DFT results

Task: estimate the PBEsol result for the ordered CuIn₀.₇₅Ga₁.₂₅ (101) surface (P4/mbm).
Answer: work function 4.2 eV

Q: What does r2SCAN give for the AlW₂ScB₄ (10-14) surface (P6₃/mmc)?
A: The work function is 4.2 eV.

Task: estimate the r2SCAN result for the Nb₃S₄ (11-20) surface (P6₃/m).
Answer: work function 4.7 eV

Q: What does r2SCAN give for the Al₂TaSc (203) surface (P4/mmm)?
A: The work function is 4.0 eV.

Q: What does r2SCAN give for the (001) surface of Ti2Ta2Ni11Te (I-4m2) (no spin)?
A: The work function is 4.4 eV.

Q: What does r²SCAN+rVV10 give for the Nb₂CCl₂ MXene (0001) surface (P-3m1)?
A: The work function is 4.3 eV.

Task: estimate the r2SCAN result for the SnMgBa (001) surface (P4/nmm).
Answer: work function 1.7 eV

Q: What does r2SCAN give for the Zn₂CuNi₁₂V (111) surface (I4/mmm)?
A: The work function is 4.9 eV.